{"compound": "TaTiW2 intermetallic", "space_group": "Imm2", "method": "r²SCAN", "average volume per atom [A^3/atom]": 16.5}
{"compound": "Na2LiTlI4", "space_group": "Cmmm", "method": "PET-MAD-S 1.6+D3(BJ) (machine-learned potential)", "remark": "doubtful: the cell and its end members may not have kept one structure", "enthalpy of mixing ΔH_mix from the Cmmm end members Na3TlI4 and Li3TlI4 [meV/atom]": -13.55}
{"compound": "SrOF", "space_group": "C2/m", "system": "lattice fixed to that of CaOF", "method": "HSE06", "calculated minimum direct band gap [eV]": 6.368}
{"compound": "Mg2YAu2", "space_group": "I4/mmm", "method": "HSE06", "calculated band gap [eV]": 0.00}
{"compound": "rutile tin dioxide", "method": "AM05", "wavenumber of the lowest-lying optical phonon at the Brillouin zone centre (negative if imaginary) [cm^-1]": 109.6}
{"compound": "Ga5PBi2Sb2", "space_group": "R3m", "method": "HSE06", "density of states within about 0.2 eV of the Fermi energy [states/eV per atom]": 0.036}
{"compound": "Zn4HgS5 (zinc mercury sulfide)", "space_group": "R3m", "method": "PBEsol", "calculated minimum direct band gap [eV]": 0.867}
{"compound": "Heusler HfCu2Al", "space_group": "Fm-3m", "method": "r2SCAN+SOC", "density of states within about 0.2 eV of the Fermi energy [states/eV per atom]": 0.282, "average Fermi velocity [10⁵ m/s]": 8.154}
{"compound": "Au3Cu intermetallic", "space_group": "P4/mmm", "method": "SevenNet-l3i5 (machine-learned potential)", "remark": "without LO-TO splitting", "maximum zone-center phonon frequency (no LO-TO splitting) [cm^-1]": 181}
{"compound": "ZrCuIn intermetallic", "space_group": "P6_3mc", "system": "lattice fixed to that of ZrAuIn", "method": "r²SCAN", "density of states within about 0.2 eV of the Fermi energy [states/eV per atom]": 0.285}
{"compound": "In2Ti2O7 (indium titanium oxide)", "space_group": "C2/m", "method": "DD-RSH-CAM", "calculated band gap [eV]": 6.16}
{"compound": "TlCuHfSe3 (thallium copper hafnium selenide)", "space_group": "Cmcm", "method": "PBEsol", "remark": "without LO-TO splitting", "maximum zone-center phonon frequency (no LO-TO splitting) [cm^-1]": 213}
{"compound": "BaSrHgSb2 (barium strontium mercury antimonide)", "space_group": "Cmc2_1", "method": "PET-OMat-S (machine-learned potential)", "average volume per atom [A^3/atom]": 36.2}
{"compound": "HfRuIrAl intermetallic", "space_group": "F-43m", "method": "r²SCAN", "remark": "without LO-TO splitting", "maximum zone-center phonon frequency (no LO-TO splitting) [cm^-1]": 286}
{"compound": "LaAgPt2Tl2 intermetallic", "space_group": "Cccm", "method": "r2SCAN+SOC", "formation energy from the elements [eV per atom]": -0.28}
{"compound": "Ag3LuBr6 (silver lutetium bromide)", "space_group": "R3", "system": "lattice fixed to that of Na3LuBr6", "method": "r²SCAN", "mean NN distance [Å]": 2.679, "mean Ag-site bond distance (CN = 6) [Å]": 3.067}
{"compound": "Cs3FrAt4", "space_group": "Im-3m", "method": "r²SCAN", "calculated density [g/cm³]": 5.694, "mean NN distance [Å]": 4.106, "a-axis lattice constant [Å]": 9.482, "mean interatomic distance between francium and its 8 nearest neighbouring atoms [Å]": 4.106, "mean interatomic distance between cesium and its 8 nearest neighbouring atoms [Å]": 4.106}
{"compound": "Mo2GaC MAX phase", "space_group": "P63/mmc", "system": "-1% uniaxial strain along [1-100]", "method": "LAK", "density of states within about 0.2 eV of the Fermi energy [states/eV per atom]": 0.508}
{"compound": "FeIr5 intermetallic", "space_group": "Cmmm", "method": "PBEsol", "calculated band gap [eV]": 0.00}
{"compound": "Hg3MgSSe2Te", "space_group": "Cm", "method": "r²SCAN", "calculated band gap [eV]": 0.37}
{"compound": "SnGeSeTe", "space_group": "R3m", "system": "external pressure of 1 GPa", "method": "HSE06", "calculated band gap [eV]": 0.61}
{"compound": "AlGa3N3As", "space_group": "P3m1", "system": "applied [1-100]–[11-20] shear of +3.6%", "method": "HSE06", "density of states within about 0.2 eV of the Fermi energy [states/eV per atom]": 0.052, "τ [GPa]": 3.026}
{"compound": "Hf2GaSb3", "space_group": "P-4m2", "system": "at 3 GPa", "method": "r²SCAN", "remark": "without LO-TO splitting", "maximum zone-center phonon frequency (no LO-TO splitting) [cm^-1]": 205}
{"compound": "B2Al4N3As3", "space_group": "P3m1", "method": "PET-MAD-S 1.6 (machine-learned potential)", "average volume per atom [A^3/atom]": 14.0}